- single Nb atom on free-standing ML 1H-TaS₂ with one empty S column, at its adsorption site: rev-vdW-DF2 (remark: the same calculation in r2SCAN+rVV10 missed its lab check) vertical distance from the sheet midplane 1.65 angstrom
- amorphous 1:3:2 indium-gallium-zinc oxide, O atom (bonded to 2 Ga and 1 Zn at 1.84 to 2.00 Å), quenched, defect-free, sample ID 4: DFT-r2SCAN (remark: such values missed their lab check; a learned potential made the glass) ¹⁷O quadrupolar coupling constant C_Q 5.86 MHz, electric field gradient asymmetry parameter 0.41
- Cl-covered Ru(0001) at a coverage of 7.9 Cl atoms/nm², starting from the clean surface, removal of one surface atom as RuCl4(g), 0.76 nm² supercell: rev-vdW-DF2//r2SCAN+rVV10 (remark: not checked against measurements; an upper bound) ΔE_rem (minimum over sites found, any ligands supplied by the surface) 8.25 eV
- W at the Σ3 (112)[1-10] symmetric tilt grain boundary in fcc Rh, most stable site, one solute atom per 0.71 nm²: DFT-r2SCAN d_min(W-Rh) at the W solute 2.63 angstrom, QTAIM charge of the W solute 1.17 e, Voronoi volume of the W solute 13.4 Å3
- amorphous In-Ga oxide (In:Ga = 1:5), O atom (neighbours Ga at 1.87 Å (which has 4 O), Ga at 1.87 Å (5 O), Ga at 1.99 Å (4 O); 2.54 Å from the defect) at interstitial H (charge -1; as H on metal; nearest metals Ga at 1.6 Å, In at 2.5 Å, Ga at 3.0 Å, Ga at 3.2 Å and Ga at 3.5 Å): HSE06 on r2SCAN geometries (remark: such values missed their lab check; a learned potential made the glass; usually not the lowest form at this charge) ¹⁷O quadrupolar coupling constant C_Q 5.81 MHz, electric field gradient asymmetry parameter 0.20
- gaseous HfF3(NMe2), name: (dimethylamido)trifluorohafnium: ωB97X-D3(BJ) ZPE correction 2.389 eV
- gas-phase dissociative ionization e⁻ + Nb(OMe)3 → Nb(OMe)2 + OCH3⁺ (rearranged) + 2 e⁻: ωB97M-V//ωB97X-D3(BJ) (remark: not checked against measurements) thermochemical threshold at 0 K 11.33 eV
- a shorted capacitor of tetragonal (P4mm) KNbO3 (001) between Au(001) electrodes, 17 cation planes thick, ending in KO, fcc Au strained to fit the film, abrupt single-domain model, at the interface that the polarization points toward: r2SCAN+rVV10 (remark: not checked against measurements) interfacial separation (outermost film cations to first electrode plane) 2.78 angstrom, out-of-plane buckling of the electrode's atomic layer adjacent to the film 0.38 angstrom, Q_Bader/A of the electrode's nearer half 0.40 e/nm², ⟨q_Bader⟩ of the film's outermost O atoms -1.14 e, largest outward offset of the film's O from its terminal cation layer 0.08 angstrom
- amorphous In-Ga-Zn oxide (In:Ga:Zn = 2:1:2), O atom (bonded to 3 In and 1 Zn; 3.33 Å from the defect) at an O vacancy (charge 0; the missing O was bonded to 1 In, 1 Ga and 2 Zn; nearest metals Zn at 1.5 Å, Ga at 1.7 Å, In at 1.9 Å, Zn at 2.6 Å and Zn at 3.6 Å): DFT-r2SCAN (remark: not checked against measurements; a learned potential made the glass; with the core hole its sign may differ) initial-state O 1s binding energy relative to the average for oxygen in the defect-free film 0.29 eV, initial-state ΔBE(O 1s) vs. the same atom without the defect -0.07 eV
- SiCl₂I* dissociation to SiCl₂* and I* on Mo/Si-terminated t-MoSi₂(110): harmonic transition-state theory on r2SCAN+rVV10//rev-vdW-DF2 (remark: the same calculation in rev-vdW-DF2 missed its lab check on barriers) log₁₀ of the forward rate constant kf (s⁻¹) at 200 °C 12.6, log₁₀ of the forward rate constant kf (s⁻¹) at 300 °C 12.6, log₁₀ of the forward rate constant kf (s⁻¹) at 400 °C 12.6, common logarithm of the rate constant of the back reaction in s⁻¹ per site, at 300 °C and unit coverages 12.5
- H-passivated Si(100)-2×1 surface made up of H–Si–Si–H dimers, band of the twist of CH2 bonded to C and Si (mixed with the rock of CH3 bonded to C; the lower in wavenumber of 2 such; one mode per cell) at the reacting site after the step Si-H* + Si(nPr)Cl3 → Si-Si(nPr)Cl2* + HCl, 1.2 nm² surface cell: DFT-PBEsol (remark: the product may have lower forms) harmonic frequency 962 cm-1
- unsupported 8-cation-layer (011) slab cleaved from ferroelectric o-Hf₀.₅Zr₀.₅O₂ (Pca21), polar axis c, Hf and Zr in alternate planes, at -3% biaxial strain, bare, faces named by its polarization as cut: r2SCAN+rVV10 (remark: not checked against measurements; the film left that phase as it relaxed, and what it became depends on the search) average Bader charge per cation in cation layer 7 from the P+ surface 2.64 e, average Bader charge per cation in cation layer 8 from the P+ surface 2.61 e
- amorphous 3:1:1 indium-gallium-zinc oxide, Zn atom (neighbours O at 2.03, 2.03, 2.04 and 2.09 Å; nearest metal Zn at 3.14 Å; 4.59 Å from the defect) at an O vacancy (charge +1; the missing O was bonded to 2 In and 1 Ga; nearest metals Ga at 1.8 Å, In at 2.0 Å, In at 2.9 Å, In at 3.3 Å and Zn at 3.3 Å): DFT-r2SCAN (remark: not checked against measurements; a learned potential made the glass; the isotropic part lacks core polarization; this form is never the stable one in HSE06) isotropic value of the ⁶⁷Zn hyperfine A tensor 41.6 MHz, ⁶⁷Zn hyperfine coupling Axx (smallest-magnitude principal value) 40.1 MHz, ⁶⁷Zn hyperfine tensor eigenvalue of second-largest magnitude 40.5 MHz, ⁶⁷Zn hyperfine tensor eigenvalue of greatest magnitude 44.3 MHz
- O vacancy with added H and F near the a-Al₂O₃/a-InGaZnO₄ interface, z = 2.0 Å into amorphous Al₂O₃, with z = 0 at interface 1: DFT-r2SCAN (remark: one site in one model; a lower structure may be missing; not checked against measurements) reaction energy of passivation referenced to H₂ and F₂ molecules (exothermic < 0), Fermi level at amorphous InGaZnO₄ mid-gap -5.30 eV, passivation reaction energy (negative if exothermic) from HF (Fermi level at mid-gap of amorphous InGaZnO4) -2.48 eV
- bare Cu(111), H2 adsorbed on a full inhibitor layer of 2,2,6,6-tetramethyl-3,5-heptanedione (enol) (bound by Hthd → C11H19O2* + ½ H2; 1.3 per nm²), 1.48 nm² cell: optB88-vdW//r2SCAN+rVV10 (remark: r2SCAN+rVV10 missed its lab check on layers' densities and losses) E_ads of the molecule (negative = bound) 0.02 eV
- NiCp2 adsorbed on Ir(111), with a quarter layer of O in fcc hollows (2×2), molecularly adsorbed at 0.98 per nm²: r2SCAN+rVV10 (remark: partly dissociated, with a bond stretched by over 18%) surface distortion energy 0.38 eV, E(adsorbate in adsorbed geometry) − E(relaxed free adsorbate) 4.21 eV, E_int between the deformed adsorbate and surface -6.38 eV, non-local dispersion part of the adsorption energy -1.08 eV